Simulation summary

Crystal & System & Method & Remark & Result \\
\hline
amorphous Al2O3 with 7.2 OH per nm² & Mo(CO)6 adsorbed on a full inhibitor layer of acetic acid (bound by AcOH + OH* → C2H3O2* + H2O; 5.4 per nm²), 1.11 nm² cell & HSE06-D3(BJ)//r²SCAN+rVV10 & not checked against measurements; one patch of a glass that a learned potential made; the reference layer relaxed to a lower form; the slab has a lower form & molecular adsorption energy, E(surface + molecule) − E(surface) − E(molecule) -0.55 eV \\
amorphous In-Ga-Zn oxide (In:Ga:Zn = 1:3:2) & O atom (bonded to 2 Ga and 1 Zn; 3.16 Å from the defect) at an O vacancy (charge +2; the missing O was bonded to 3 Ga; nearest metals Ga at 2.3 Å, Ga at 2.6 Å, Ga at 2.8 Å, Ga at 2.8 Å and Zn at 2.9 Å) & HSE06 on r²SCAN geometries & such values missed their lab check; a learned potential made the glass & electric quadrupole coupling constant C_Q of the O-17 nucleus 6.09 MHz \\
the aqueous cleavage of the Sn-O bond of Sn(OH)3-OSn(OH)3 (a cluster model of SnO2) by OH⁻ & 2 further explicit waters, etchant at 1 mol/L, hydrolysis & LC-ωPBE-D3(BJ)/SMD//B3LYP-D4 & this method missed its lab check; the metal has fewer neighbors than in many solids, so may react far more easily than its film; the metal may hold too few waters; ωB97M-V's barriers on metals are below measured ones; forms with a further bridge, which can be much lower, were left out & Gibbs energy of activation at 25 °C taken as the largest increase from the reactants or any preceding minimum 47.7 kJ/mol; common logarithm of the transition-state theory (TST) rate per bond per second in 1 molar etchant at 25 °C 4.4 \\
SiHOH* → SiOH* + H* on the Si-terminated tetragonal WSi$_2$(112) surface & - & harmonic transition-state theory on optB88-vdW//rev-vdW-DF2 & the same calculation in rev-vdW-DF2 missed its lab check on barriers; the barrier may be too low, as DFT didn't follow the whole path & log10(k$_1$/s⁻¹), forward step, T = 200 °C 6.2; log10(k$_1$/s⁻¹), forward step, T = 300 °C 7.4; log10(k$_1$/s⁻¹), forward step, T = 400 °C 8.2; log10 of the reverse rate coefficient in s⁻¹ per surface site at 300 °C, for unit coverages of the reacting species 6.7 \\
TiSi$_2$(001) (Strukturbericht C54, clean surface) & surface Si atom (bonded to 3 Si and 3 Ti, and to O and Ru of the adsorbate; 0.3 Å below the adsorbate-free surface's top heavy atom) beside reacted RuO4 (split into O3Ru (on Si and Ti) and O (on Si and Ti)), surface concentration Γ = 0.64 nm⁻² & r²SCAN on r²SCAN+rVV10 geometries & the thin slab distorts; the surface is metastable, as it has a lower form; other products may be lower & Bader atomic charge q(Si) in the electronic ground state 0.52 e; final-state partial charge on Si from Bader analysis, including the charge of the core hole -0.42 e \\
orthorhombic Hf0.5Zr0.5O2 between TiN(111) electrodes & O atom (bonded to 3 Ti at 2.18 to 2.25 Å and 2 Zr at 2.26 to 2.27 Å; 1.3 Å outside the electrode's outer plane that the polarization points towards) in a stack & r2SCAN & one small model of the interface; the stack's own moments are left out & net atomic charge of O from Bader analysis of the ground state -1.44 e \\
aqueous cleavage of the Si-N bond of Si(NH2)3-NHSiH3 (a cluster model of silicon nitride) by acetic acid & 3 added explicit waters, c(etchant) = 1 mol/L, along the associative path & PBE0-D3(BJ)/SMD//B3LYP-D4 & this method missed its lab check; in ωB97M-V/SMD it lies below a neighboring minimum, so is no barrier from that side & ΔG(TS4) vs. separated reactants (H transfer, 25 °C) 19.0 kJ/mol; Gibbs energy of the hydrogen-transfer transition state TS5 referenced to infinitely separated reactants at 25 °C 23.1 kJ/mol \\
amorphous SiO$_2$ surface model (OH coverage = 4.1 nm⁻²) & band of the bend of OH bonded to Si (mixed with the Si-O stretch of OH bonded to Si; motion of the slab's own bonds; one mode per cell) at the reacting site after the step O-H* + SiCl4 → O-SiCl3* + HCl, computational cell 1.5 nm² in area & PBEsol & not checked against measurements; one small patch, and a learned potential made the glass; the product may have lower forms; less sure, as it couples to atoms that were held & I$_{IR}$ per cell (E ⊥ surface) 0.0 km/mol \\
one Ca atom on suspended single-layer 1H-MoS$_2$ containing one Mo vacancy & where the adatom comes to rest & r²SCAN+rVV10 & this method missed its lab check & out-of-plane distance from the center plane of the sheet 3.03 Å \\
gas-phase dissociation NiPr → iPr + N & parent molecule: isopropylnitrene & r²SCAN-D4//ωB97X-D3(BJ) & not checked against measurements & bond dissociation energy D_0 3.01 eV \\
gas-phase reaction TaCl5 + H2O → TaCl4(OH) + HCl & - & ωB97M(2)//PBE0-D3(BJ) & not checked against measurements; the barrier from the reactants' complex may be much higher & enthalpy of activation at 298 K (one step, relative to separated reactants) 5.1 kJ/mol \\
Al(CH3CH(CH2)CH3)2Cp adsorbate on the (110) face of NiAl terminated by aluminum and nickel & - & detailed balance with unit sticking on rev-vdW-DF2 & this method missed its lab check on binding energies; some starts fell apart, so it may be short-lived & log10 of the thermal desorption rate constant k$_{des}$ in s⁻¹ at 200 °C 7.1; log10 of the thermal desorption rate constant k$_{des}$ in s⁻¹ at 300 °C 9.1; log10 of the thermal desorption rate constant k$_{des}$ in s⁻¹ at 400 °C 10.5 \\